We ran r²SCAN on HSE06 geometries on Mg on Si's site in 4H-SiC in P63mc (4H polytype, charge +1, spin 3/2, on the quasi-cubic site of Si, about C3v symmetry) (remark: such values missed their lab check; not corrected for spin contamination; values under 150 MHz may be the supercell's) and found that its spin-spin contribution to the zero-field splitting D is 126 MHz and its spin-spin ZFS parameter abs(ESS) is 0.00 MHz.

We ran PBE0-D3(BJ)//ωB97X-D3(BJ) on the gas-phase DEA reaction IrCl(CO)2 + e⁻ → Ir(CO)2 + Cl⁻ (remark: not checked against measurements) and found that its thermodynamic threshold (T = 0 K) is 0.48 eV.

When the reaction Si-O + H2O → Si-OH + H-O of one molecule with one Si-O bond in amorphous SiO2 of ordinary density, built by bond switching (at one 1.62 Å bond picked for a low transition state, with the attacked Si bonded to 4 O, and the leaving O to 2 Si at an angle of 122° to the bond, in the product) is calculated with r²SCAN+rVV10 (remark: the glass is a bond-switching model; the attacked bond doesn't fully break), the net charge on the attacked Si by Bader partitioning is 3.26 e, the Bader charge q(O) of the leaving atom is -1.54 e, the q_Bader(O of the molecule) is -1.45 e and the Bader effective charge of the H atom that undergoes transfer is 0.71 e.

When the reaction Al(N(CH3)2)(CH3)* → Al(CH3)* + N(CH3)2* on Mo(321) is calculated with optB88-vdW//rev-vdW-DF2 (remark: the same calculation in rev-vdW-DF2 missed its lab check), the activation barrier relative to the adsorbed reactant is 0.13 eV.

We ran HSE06 (relaxed in HSE06) on a-InGaZnO4 (cooled at 3 K/ps) with interstitial O (at a site where it rests at charge 0 as a peroxide ion, with O bonded to Ga at 1.89 Å, Zn at 2.01 Å, Ga at 2.27 Å, and O bonded to Ga at 1.96 Å, Zn at 2.26 Å, Fermi level at the conduction band minimum, against ½O2) (remark: a learned potential made the glass; not checked against measurements, and a related check on crystals missed; one site in one model) and found that its formation energy of the defect in the 0 charge state is 1.21 eV, its formation energy of the defect in the -1 charge state is 0.18 eV and its formation energy of the defect in the -2 charge state is -0.79 eV.

We ran scalar-relativistic LDA on a free pair of neutral chlorine and bismuth atoms (lowest electronic state found, unrestricted calculation) (remark: unlike r2SCAN's) and found that its net unpaired electron count at an internuclear distance of 0.5 Å is 2.

When an ordered monolayer of the thiol C12H23F3S (R-SH → RS* + H*, R = 12,12,12-trifluorododecyl, H* on a surface anion) on unfunctionalized Cu2O(111) (coverage 2.15 molecules nm⁻², 2 per surface cell) is calculated with rev-vdW-DF2 (remark: a non-stoichiometric surface may be more stable; includes a rearrangement of the surface), the total number of gauche linkages in the tails is 0 per cell, the average number of bonds anchoring the adsorbate to the surface is 2.5 per molecule and the mean bonding distance between sulfur in the molecule and copper in the surface is 2.28 Å.

We ran LAK on r²SCAN geometries on an O atom (bonded to 1 Ga and 3 Zn at 1.86 to 2.14 Å) in amorphous In-Ga-Zn oxide (In:Ga:Zn = 1:2:1) (defect-free, quenched sample 1) (remark: such values missed their lab check; a learned potential made the glass) and found that its ¹⁷O NMR quadrupolar coupling parameter C_Q is -2.31 MHz.

When the gas-phase dissociation IrCp(C2Me2)(CO) → IrCp(C2Me2) + CO (C2Me2: 2-butyne) is calculated with B2GP-PLYP-D3(BJ)//ωB97X-D3(BJ) (remark: not checked against measurements), the bond dissociation energy (BDE) at 0 K is 1.27 eV.

When Ti replacing Si at the (112)[1-10] STGB in C11b WSi2 (area per solute atom of 0.82 nm²) is calculated with GGA-PBEsol (remark: not checked against measurements), the change in ideal work of separation per segregant atom, Rice-Wang thermodynamic model, segregant at its most favourable site on either fracture surface (negative if embrittling) is 0.43 eV.

When O2 adsorbed on Si-terminated tetragonal MoSi2(112) is calculated with optB88-vdW//rev-vdW-DF2 (remark: the same calculation in rev-vdW-DF2 missed its lab check on binding energies; the surface itself rearranges; some starts fell apart, so it may be short-lived), the harmonic-oscillator adsorption free energy at 10 Pa, 200 °C is -1.29 eV, the harmonic-oscillator adsorption free energy at 10 Pa, 300 °C is -1.04 eV and the harmonic-oscillator adsorption free energy at 10 Pa, 400 °C is -0.80 eV.

We ran RPBE//rev-vdW-DF2 on the reaction Al(hfac)(CH3)2* → Al(CH3)2* + hfac* on Al-terminated θ-CuAl2(001) (hfac: hexafluoroacetylacetonate) and found that its activation barrier relative to the adsorbed reactant is 0.80 eV and its ETS relative to the gas-phase reactant is 0.20 eV.

When the gas-phase reaction Pd(dmae)2 → Pd(dmae) + dmae (dmae: 2-dimethylaminoethoxo) is calculated with a collision-limit estimate on CCSD(T)//PBE0-D3(BJ) (remark: not checked against measurements), the log10 of the upper limit to the high-pressure-limit rate constant (s⁻¹) at 200 °C is -26.2, the log10 of the upper limit to the high-pressure-limit rate constant (s⁻¹) at 300 °C is -17.7 and the log10 of the upper limit to the high-pressure-limit rate constant (s⁻¹) at 400 °C is -11.7.

We ran r²SCAN on La2O3 in P-3m1, No. 164 (A-type structure, in tension along [10-10], other stresses relaxed) and found that its true stress at 1% tensile strain is 0.84 GPa, its true stress at 2.5% tensile strain is 1.99 GPa, its true stress at 5% tensile strain is 3.65 GPa, its true stress at 7.5% tensile strain is 5.13 GPa, its true stress at 10% tensile strain is 6.44 GPa and its true stress at 12.5% tensile strain is 7.73 GPa.

We ran ωB97M-V//ωB97X-D3(BJ) on the gas-phase dissociative ionization e⁻ + GaMe3(PH3) → GaMe2(PH3) + CH3⁺ + 2 e⁻ (remark: not checked against measurements) and found that its thermodynamic threshold (T = 0 K) is 13.00 eV.

We ran harmonic transition-state theory on optB88-vdW//rev-vdW-DF2 on the reaction Ir(acac)(CO)2* → Ir(acac)(CO)* + CO* on Ir(111) precovered with 7.4 Si per nm² (1.61 nm² cell, acac: acetylacetonate) (remark: the same calculation in rev-vdW-DF2 missed its lab check on clean surfaces' barriers; only an estimate, as no saddle converged; may be too fast, as any rise to the separated fragments isn't counted) and found that its log10 of the forward rate constant in s⁻¹ at 200 °C is 8.4, its log10 of the forward rate constant in s⁻¹ at 300 °C is 9.4, its log10 of the forward rate constant in s⁻¹ at 400 °C is 10.0 and its base-10 logarithm of the reactive sticking coefficient at 300 °C is 0.0.